Simulation summary

| formula | symmetry | method | formation energy from the elements [eV per atom] |
|---|---|---|---|
| KCuMnS2 | Cmme | r²SCAN | -1.02 |
| Mn2MoO6 | P42/mnm | r2SCAN+U | -1.95 |
| orthorhombic Rh<sub>2</sub>VTi | Amm2 | r²SCAN | -0.64 |
| monoclinic aminophenazone | P2<sub>1</sub> | r2SCAN+rVV10 | -0.10 |